DFT results

Compound, Space group, Method, θD from elastic constants [K]
Ga2Al3PAs4, Imm2, GFN1-xTB (tight binding), 322.9
NbZn2Al, P4/mmm, DFT-PBEsol, 483.7